zinc-blende SiC, Ca at the C position, off-site Ca, q = +3, total spin moment 1 μB by r2SCAN meta-GGA → d(Ca–Si) for the 2 closest Si neighboring Ca or its starting site 2.42 Å, longitudinal force constant between Ca and each of the 2 nearest Si atoms neighboring it or its starting site 11.2 eV/Å², d(Ca–C) for the 4 closest C neighboring Ca or its starting site 2.54 Å, longitudinal force constant between Ca and each of the 4 nearest C atoms neighboring it or its starting site 2.1 eV/Å², calcium–silicon separation for the 3rd to 4th closest Si atoms in the combined coordination environment of Ca and its starting site 2.74 Å, Ca–Si stretching force constant for the 3rd to 4th nearest Si among the neighbors of Ca and of its initial site 5.9 eV/Å²